Computed values

Calculations on RbTlTe [F-43m] with r2SCAN+rVV10 yield an E_f of -0.7 eV atom⁻¹. With r2SCAN+U+rVV10, we obtain for RbMnWBr6 [P-6m2] an E_f of -1.1 eV atom⁻¹.